LaBa3O4 [C2/m], -4.5% (001) biaxial strain / vdW-DF2 / N(E) within ~0.2 eV of EF: 0.257 states/eV per atom / ΔE vs. the undeformed cell: 42.80 meV/atom / mean in-plane stress σ∥ (positive = tensile): -7.459 GPa
AlPt2Sc [P6_3/mmc], lattice parameters set to ScPt2Sn values / DFT (PBEsol) / N(E) within ~0.2 eV of EF: 0.645 states/eV per atom
SnSi7 [P3m1] / DFT (PBEsol) / N(E) within ~0.2 eV of EF: 0.110 states/eV per atom
In4CuRh3 [P4/mmm] / r2SCAN meta-GGA / N(E) within ~0.2 eV of EF: 0.371 states/eV per atom
V2ZnN [P63/mmc] / HSE12s / N(E) within ~0.2 eV of EF: 0.499 states/eV per atom
TiHfBS [R3m] / HSE06 hybrid DFT / N(E) within ~0.2 eV of EF: 0.341 states/eV per atom / average vF: 4.957 10⁵ m/s
Nb3Si5As [C2] / DFT-LDA / N(E) within ~0.2 eV of EF: 0.318 states/eV per atom
RhCaCl6 [R-3m] / MS0 / N(E) within ~0.2 eV of EF: 1.472 states/eV per atom
Al4Au5Hf [P4/mmm] / r2SCAN+SOC / N(E) within ~0.2 eV of EF: 0.385 states/eV per atom
MoZrTa2C4 [Pmmm] / DFT-LDA / N(E) within ~0.2 eV of EF: 0.361 states/eV per atom
TaCr2 [Fd-3m] / SCAN+rVV10 / N(E) within ~0.2 eV of EF: 0.901 states/eV per atom
GaHf4P [I422] / HSE06 hybrid DFT / N(E) within ~0.2 eV of EF: 0.339 states/eV per atom